DFT results

Formula, Case, Method, Remark, Result
the reaction BF* → B* + F* on Ir(211), -, rev-vdW-DF2, not checked against measurements, ΔEr (each adsorbed species calculated separately) 0.95 eV
surface reaction NH₃(ads) → NH₂(ads) + H(ads) on Cp-covered Rh(111) (1.9 Cp nm⁻²), cell cross-section 1.57 nm^2, optB88-vdW//rev-vdW-DF2, not checked against measurements, ΔEr (each adsorbed species calculated separately) 0.14 eV
Al(CH₃)₂ClF* + TaF₄* → Ta(CH₃)F₄* + Al(CH₃)ClF* step on the (110) surface of Al₃Ta with Al termination, -, optB88-vdW//rev-vdW-DF2, this method puts whole depositions too far uphill, ΔEr (each adsorbed species calculated separately) -0.01 eV
"CHNH_ad → CNH_ad + H_ad on RhSi(011) (MnP-type, Si-terminated, axes b < a < c)", -, rev-vdW-DF2, not checked against measurements, ΔEr (each adsorbed species calculated separately) 0.64 eV
CH₂NH* → CH₂N* + H* on Mo(110), -, r2SCAN+rVV10//rev-vdW-DF2, not checked against measurements, ΔEr (each adsorbed species calculated separately) -0.60 eV
surface reaction SiH₄_ads + I_ads → SiH₃_ads + HI_ads on Si-terminated Mo₃Si(110), -, r2SCAN+rVV10//rev-vdW-DF2, not checked against measurements, ΔEr (each adsorbed species calculated separately) 1.11 eV
amorphous Al₂O₃ with 7.2 OH/nm², "reaction O-[C3H7Cl2Si]* + MoO2Cl2 → O-MoOCl2(O[C3H7Cl2Si])* at a full inhibitor layer of trichloro(propyl)silane (bound by Si(nPr)Cl3 + H* → SiC3H7Cl2* + HCl; 2.7 per nm²), simulation cell cross-section 1.11 nm²", r2SCAN+rVV10, not checked against measurements; one patch of a glass that a learned potential made; the slab has a lower form, adsorbed-product state energy with respect to the isolated reactants -1.00 eV
the reaction AlHI2* → AlHI* + I* on Al-terminated γ-TiAl(110), -, optB88-vdW//rev-vdW-DF2, this method puts whole depositions too far uphill, ΔEr (each adsorbed species calculated separately) 0.21 eV
pristine W(110), "reaction SiMe2(C2H4CF3)(NMe2) → SiC6H13NF3* + CH3* (SiMe2(C2H4CF3)(NMe2) = (dimethylamino)dimethyl(3,3,3-trifluoropropyl)silane), simulation cell cross-section 1.13 nm²", rev-vdW-DF2//r2SCAN+rVV10, not checked against measurements, reaction energy to the adsorbed products relative to the separated reactants (annealed surface) -2.69 eV
reaction NbCp(CO)* → Nb(Cp)* + CO* on Si-terminated NbSi2(10-12), -, r2SCAN+rVV10//rev-vdW-DF2, this method puts whole depositions too far uphill; the surface itself rearranges, ΔEr (each adsorbed species calculated separately) -0.20 eV
"methyl-terminated amorphous SiO₂ with residual OH (2.8 Si-CH₃ and 1.4 OH per nm²), a model of SiOCH", "reaction O-H* + Ru(dmpd)2 → O-Ru(dmpd)* + Hdmpd (Ru(dmpd)2 = bis(2,4-dimethylpentadienyl)ruthenium), simulation cell cross-section 1.45 nm²", r2SCAN+rVV10, not checked against measurements; one patch of a glass that a learned potential made; the slab may have a lower form, adsorbed-product state energy with respect to the isolated reactants -0.63 eV; ΔE_rxn (separated reactants → separated products) 1.01 eV; gaseous product desorption energy 1.65 eV
"disordered RuO₂ layer on Ru(0001), with 3.8 OH per nm² (a model of ruthenium's native oxide)", "reaction O-[C3H9Si]* + MoCl5 → O-MoCl4* + [C3H9Si]Cl at a full inhibitor layer of (dimethylamino)trimethylsilane (bound by SiMe3(NMe2) + H* → SiC3H9* + C2H7N; 2.5 per nm²), simulation cell cross-section 1.57 nm²", rev-vdW-DF2//r2SCAN+rVV10, not checked against measurements; its electronic state is in doubt; one patch of a glass that a learned potential made; other bonds change too, adsorbed-product state energy with respect to the isolated reactants -1.45 eV; ΔE_rxn (separated reactants → separated products) -1.18 eV
"Si(100)-(2×1), with one H on each dimer atom", "reaction RuCp2 → Ru(C5H5)* + C5H5* (with further changes of bonds, opening one of the surface's Si-Si bonds; RuCp2 = bis(cyclopentadienyl)ruthenium), 1.18 nm² cell", rev-vdW-DF2//r2SCAN+rVV10, not checked against measurements; other bonds change too, adsorbed-product state energy with respect to the isolated reactants 1.41 eV
reaction Ru(cymene)(chd)* → Ru(cymene)* + chd* on Ru(10-15), "chd: 1,3-cyclohexadiene, cymene: p-cymene", RPBE//rev-vdW-DF2, this method puts whole depositions too far uphill, ΔEr (each adsorbed species calculated separately) -1.01 eV
"C₂H₄(a) → CH₂CH(a) + H(a) on the Si-terminated (111) face of TiSi₂, Strukturbericht C54", -, RPBE//rev-vdW-DF2, not checked against measurements, ΔEr (each adsorbed species calculated separately) 0.08 eV
elementary step Cp2ScCl_ads + Al(C₂H₅)₂_ads → Cp2Sc_ads + Al(C₂H₅)₂Cl_ads on the Al/Sc-terminated (111) facet of Al₃Sc, -, RPBE//rev-vdW-DF2, this method puts whole depositions too far uphill, ΔEr (each adsorbed species calculated separately) 0.54 eV